Simulation summary

## Al2CTe [R3m], Ga substituting for Al (4-fold site), 1 in 32
DFT (PBEsol) results
lattice constant a: 3.613 Å
lattice constant c: 20.05 Å
mean distance from the doped site to its nearest neighbour: 1.956 Å
change in volume per atom: 0.039 %

## bcc indium
DFT (PBE) results
lattice constant a: 3.812 Å
density: 6.884 g/cm³
mean distance to the nearest neighbour: 3.301 Å
shortest distance between two atoms: 3.301 Å
lab value: In (distorted fcc, I4/mmm): density 7.3 g/cm³

## LaNbO4 [I41/a]
DFT (PBE) results
lattice constant a: 5.435 Å
lattice constant c: 11.74 Å
density: 5.664 g/cm³
mean distance to the nearest neighbour: 1.984 Å
shortest distance between two atoms: 1.876 Å
lab value: LaNbO4 (monoclinic, C2/c): density 5.906 g/cm³ (powder, X-ray density, XRD unit cell)

## NiFeP4 [P2/m, monoclinic]
DFT (PBEsol) results
lattice constant a: 4.772 Å
lattice constant b: 2.927 Å
lattice constant c: 5.534 Å
density: 5.122 g/cm³
mean distance to the nearest neighbour: 2.208 Å
β of the conventional cell: 90.09 °